Computed values

In-site Cd (Cd_In) (site 3 of 5) in In5AlN5As (P1, no. 1) (sublattice concentration 1/10) was studied in DFT-r2SCAN, where its substitution energy equals 0.8 eV.

Within GAM, Cu-site Hf (Hf_Cu) in chalcopyrite CuInS2 (I-42d, no. 122) (sublattice concentration 1/8) (remark: doubtful: it includes the strain energy of another functional's geometry) is found to have a substitution energy of 1.6 eV.

Within DFT-PBEsol, Ti substituting for Sn (site 1 of 2) in Sn6AsTe3S2 (C2/m) (1 in 18) is found to have a substitution energy of -1.5 eV.

Pt-site Cu (Cu_Pt) in CaPt2O4 (P42/mmc, no. 131) (sublattice concentration 1/8) was studied in DFT-HSE06, where its substitution energy equals 0.1 eV.

Within DFT-r2SCAN, C-site Si (Si_C) in Sc4CSn2 (I4/mmm, no. 139) (sublattice concentration 1/5) is found to have a substitution energy of 2.6 eV.

Si-site Cr (Cr_Si) (9-fold site) in Nb5Si3 (Fmmm, no. 69) (sublattice concentration 1/12) was studied in r2SCAN+rVV10, where its substitution energy equals 3.8 eV.

Ir-site Ag (Ag_Ir) in BaIrNiSi2 (I-4m2, no. 119) (sublattice concentration 1/5) was studied in DFT-r2SCAN, where its substitution energy equals 2.4 eV.

Within MACE-MPA-0 (machine-learned potential), Nb-site Sc (Sc_Nb) in NbW6Mo (P4/mmm, no. 123) (sublattice concentration 1/4) is found to have a substitution energy of 0.9 eV.